Within DFT-r2SCAN, AgRh5 (Cmmm, No. 65) is found to have an E_form of 0.2 eV per atom.